Simulation summary

| crystal | space group | functional | ΔE_f [eV per atom] |
|---|---|---|---|
| Al2MoO6 | P-31m | r²SCAN | -2.75 |
| Mg3HfTi2Pt6 | Cmmm | r²SCAN | -0.99 |